Calculations on trigonal Sc₂S (P-3m1) with LAK yield a calculated VBM–CBM gap of 0.00 eV.
Calculations on ScSeF (C2/m) (+1.5% biaxial strain in the (001) plane) with GW (G0W0@r2SCAN) yield a calculated VBM–CBM gap of 3.37 eV.
With r2SCAN+rVV10, we obtain for monoclinic ZrPt₂S₂Se₄ (C2/m) a mass density of 7.212 g/cc, a mean nearest-neighbor separation of 2.480 Å, a lattice constant a of 13.90 Å, a b-axis length of 3.679 Å, a c-axis lattice parameter of 8.049 Å and an interaxial angle β in the conventional cell of 105.5 °.
Calculations on tetragonal CdIn₂SiN₄ (I-42m) (pressure: 10 GPa) with DFT-PBEsol yield an average volume per atom of 12.8 A^3/atom.